First-principles data

At the r2SCAN with HSE06 band edges level, K on Si's site in 4H-SiC (space group P63mc) (on the 2a site with 4 C neighbours at a mean 1.88 Å) shows a maximum stable charge state, q_max of 1 e and a minimum stable charge q_min of -3 e. At the r2SCAN+rVV10 with HSE06 band edges level, bismuth replacing tellurium in alpha-molybdenum ditelluride (remark: this method missed its lab check) shows a maximum stable charge state, q_max of 0.00 e and a minimum stable charge q_min of -1 e. According to HSE06, a palladium interstitial defect in B-tantalum pentoxide (remark: a further charge may be stable; a lower state may be missing; this method missed its lab check) has a maximum stable charge state, q_max of 4 e and a minimum stable charge q_min of 0.00 e. According to DD-RSH-CAM, molybdenum replacing aluminum in normal spinel magnesium aluminate has a maximum stable charge state, q_max of 3 e. According to HSE06, W on Ga's site in alpha-Ga2O3 (space group R-3c) has a maximum stable charge state, q_max of 3 e and a minimum stable charge q_min of 0.00 e. According to r2SCAN with HSE06 band edges, tantalum replacing hafnium in polar orthorhombic hafnium oxide (space group Pca2_1) (remark: a further charge may be stable; this method missed its lab check) has a maximum stable charge state, q_max of 1 e and a minimum stable charge q_min of -5 e. According to r2SCAN+rVV10 with HSE06 band edges, an iron interstitial defect in alpha-tin monoxide (space group P4/nmm) (remark: a lower state may be missing; a further charge may be stable; this method missed its lab check) has a maximum stable charge state, q_max of 1 e and a minimum stable charge q_min of 0.00 e. According to DD-RSH-CAM, lanthanum replacing lithium in ferroelectric lithium tantalate (remark: a further charge may be stable) has a maximum stable charge state, q_max of 2 e and a minimum stable charge q_min of 0.00 e. At the HSE06 level, Ru on Si's site in zinc-blende GeSi (space group F-43m) (remark: a further charge may be stable; a charge may not be stable) shows a maximum stable charge state, q_max of 0.00 e and a minimum stable charge q_min of -1 e. According to r2SCAN with HSE06 band edges, hydrogen replacing oxygen in alpha-niobium dioxide (on the 16f site with 3 Nb neighbours at a mean 2.04 Å) (remark: a lower state may be missing; a further charge may be stable; this method missed its lab check) has a maximum stable charge state, q_max of 1 e. According to HSE06, interstitial Cu in α-TeO2 (space group P41212) (remark: a lower state may be missing; this method missed its lab check) has a maximum stable charge state, q_max of 2 e and a minimum stable charge q_min of -1 e. At the DD-RSH-CAM level, silicon replacing cadmium in wurtzite cadmium sulfide (remark: a further charge may be stable) shows a maximum stable charge state, q_max of 2 e and a minimum stable charge q_min of 0.00 e. At the r2SCAN with HSE06 band edges level, silicon replacing titanium in tetragonal barium titanate (remark: the perfect host is probably unstable at 0 K) shows a maximum stable charge state, q_max of 2 e and a minimum stable charge q_min of 0.00 e. According to r2SCAN+rVV10 with HSE06 band edges, cobalt replacing indium in zinc-blende indium arsenide (space group F-43m) (remark: a further charge may be stable; this method missed its lab check) has a maximum stable charge state, q_max of 0.00 e and a minimum stable charge q_min of -1 e. According to DD-RSH-CAM, interstitial Cl in 1T-HfS2 (space group P-3m1) (remark: a lower state may be missing; the guest may have taken a host atom's site; this method missed its lab check) has a maximum stable charge state, q_max of 1 e. According to r2SCAN with HSE06 band edges, boron on a lattice site in cubic diamond (carbon) (remark: this method missed its lab check) has a maximum stable charge state, q_max of 0.00 e and a minimum stable charge q_min of -1 e. At the HSE06 level, nitrogen replacing oxygen in ferroelectric lithium niobate (remark: a further charge may be stable; not checked against measurements) shows a maximum stable charge state, q_max of 5 e and a minimum stable charge q_min of -1 e. According to r2SCAN with HSE06 band edges, zirconium replacing aluminum in ordered In0.125Al0.875N (space group Cm) (an ordered alloy, on the 4b site with 4 N neighbours at a mean 1.90 Å) (remark: a further charge may be stable; this method missed its lab check) has a maximum stable charge state, q_max of 1 e and a minimum stable charge q_min of 0.00 e. According to DD-RSH-CAM, As on S's site in 2H-MoS2 (space group P63/mmc) (remark: this method missed its lab check) has a maximum stable charge state, q_max of 0.00 e and a minimum stable charge q_min of -1 e. At the r2SCAN with HSE06 band edges level, sodium replacing boron in zinc-blende boron phosphide (remark: a charge may not be stable) shows a maximum stable charge state, q_max of 2 e and a minimum stable charge q_min of -2 e. According to DD-RSH-CAM, a fluorine interstitial defect in rutile germanium dioxide (remark: a lower state may be missing; a further charge may be stable; this method missed its lab check) has a maximum stable charge state, q_max of 1 e and a minimum stable charge q_min of -1 e. According to r2SCAN with HSE06 band edges, C on Sn's site in rutile SnO2 (space group P42/mnm) (remark: a further charge may be stable) has a maximum stable charge state, q_max of 1 e and a minimum stable charge q_min of 0.00 e. At the r2SCAN with HSE06 band edges level, molybdenum replacing zirconium in polar orthorhombic zirconia shows a maximum stable charge state, q_max of 2 e. According to r2SCAN with HSE06 band edges, a lithium interstitial defect in tungsten trioxide (space group P2_1/c) (remark: a lower state may be missing) has a maximum stable charge state, q_max of 1 e and a minimum stable charge q_min of 0.00 e. According to HSE06, antimony replacing aluminum in YAl3N4 (yttrium aluminum nitride) (space group Cm) (an ordered alloy, on the 2a site with 4 N neighbours at a mean 1.96 Å) (remark: a further charge may be stable) has a maximum stable charge state, q_max of 2 e and a minimum stable charge q_min of -2 e. According to HSE06, Ti on Ge's site in alpha-GeTe (space group R3m) (remark: this method missed its lab check) has a maximum stable charge state, q_max of 1 e and a minimum stable charge q_min of 0.00 e. According to HSE06, boron replacing nitrogen in beta-silicon nitride (on the 2c site with 3 Si neighbours at a mean 1.73 Å) (remark: a charge may not be stable) has a maximum stable charge state, q_max of 2 e. At the r2SCAN with HSE06 band edges level, tungsten replacing hafnium in ordered Hf0.5Zr0.5O2 (space group P2_1) (an ordered alloy) shows a maximum stable charge state, q_max of 2 e and a minimum stable charge q_min of -4 e. At the HSE06 level, a hydrogen interstitial defect in monoclinic arsenic triselenide (remark: a lower state may be missing) shows a maximum stable charge state, q_max of 1 e and a minimum stable charge q_min of -1 e. According to r2SCAN with HSE06 band edges, sulfur replacing oxygen in rock-salt magnesium oxide (remark: a further charge may be stable) has a maximum stable charge state, q_max of 1 e and a minimum stable charge q_min of 0.00 e. At the r2SCAN+rVV10 with HSE06 band edges level, indium replacing boron in h-boron nitride (remark: a further charge may be stable) shows a maximum stable charge state, q_max of 1 e and a minimum stable charge q_min of -2 e. According to r2SCAN with HSE06 band edges, interstitial K in wurtzite ZnO (space group P63mc) (remark: a lower state may be missing) has a maximum stable charge state, q_max of 1 e and a minimum stable charge q_min of 0.00 e.